sillimanite (Al$_2$O$_5$Si), biaxially strained by +1.6% in the (100) plane, cell otherwise fixed / GGA-PBEsol / mean electron mass: 0.41 m_e
Ta3VO10 (space group Pm) / PBE+U (remark: doubtful) / mean electron mass: 1.56 m_e
orthorhombic HfO$_4$Sn (space group Pmma, #51), biaxially strained by -4.5% in the (100) plane, cell otherwise fixed / r2SCAN+D3(BJ)-ATM / mean electron mass: 0.69 m_e
Pb2TiSnO6 (space group P4/mmm) / DFT-LDA / mean electron mass: 0.28 m_e
orthorhombic Al$_2$BGaN$_4$ (space group Amm2, #38) / PBE+D3(BJ) / mean electron mass: 0.34 m_e
trigonal ordered W$_{0.5}$Mo$_{0.5}$SSe (space group P3m1, #156), biaxially strained by -3.6% in the (0001) plane, cell otherwise fixed / GLLB-SC / mean electron mass: 0.60 m_e
rhombohedral GaP (space group R$\bar{3}$m, #166) / GGA-PBEsol / mean electron mass: 0.26 m_e; vs experiment: GaP (F-43m): electron mass = 0.34 m_e (300 K, optical)
trigonal GeSe$_6$Sn$_2$ (space group P$\bar{3}$1m, #162) / TASK / mean electron mass: 0.38 m_e
monoclinic ordered Sn$_{0.5}$Si$_{0.5}$O$_2$ (space group P2$_1$, #4), uniaxially strained by +4.5% along [010] / GGA-PBE / mean electron mass: 0.61 m_e
trigonal ordered AlAs$_{0.5}$Sb$_{0.5}$ (space group P3m1, #156) / GGA-PBE (remark: doubtful: the gap is so narrow that the bands may be inverted) / mean electron mass: 0.09 m_e
cubic ordered Na$_{0.75}$Li$_{0.25}$I (space group P$\bar{4}$3m, #215) / GGA-PBE / mean electron mass: 0.36 m_e
GeBi3SbTe7 (space group P3m1), -1.2% biaxial strain in the (0001) plane / GLLB-SC / mean electron mass: 0.16 m_e
MoSeTe, sheet / GGA-PBE / mean electron mass: 0.61 m_e
trigonal In$_2$O$_3$ (space group P3$_1$21, #152), biaxially strained by +1% in the (11$\bar{2}$0) plane / RPBE / mean electron mass: 0.12 m_e; vs experiment: unstrained In2O3 (Ia-3): electron mass = 0.3 m_e (crystalline)
AlB5P6 (space group Cm), +1.6% uniaxial strain along [100] / GFN1-xTB (tight binding) / mean electron mass: 0.16 m_e
monoclinic ordered Ge$_{1.5}$Si$_{1.5}$N$_4$ (space group C2, #5) / GGA-PBEsol / mean electron mass: 0.37 m_e